Calculated properties

1. MnBPO4(OH)2 (#154): r²SCAN+U occupation n_3d per Mn atom 5.2, centroid of the occupied Mn 3d PDOS (E_VBM = 0) -1.83 eV, occupation n_1s per H atom 0.3, centroid of the occupied H 1s PDOS (E_VBM = 0) -7.57 eV, occupation n_2p per B atom 1.1, centroid of the occupied B 2p PDOS (E_VBM = 0) -7.26 eV
2. LaScAg2Sn2 (#156): DFT-r2SCAN occupation n_4d per Ag atom 9.7, DOS-weighted average of E − E_F over occupied Ag 4d states -5.47 eV, occupation n_5s per Sn atom 1.4, DOS-weighted average of E − E_F over occupied Sn 5s states -7.81 eV, occupation n_5p per Sn atom 3.3, DOS-weighted average of E − E_F over occupied Sn 5p states -2.45 eV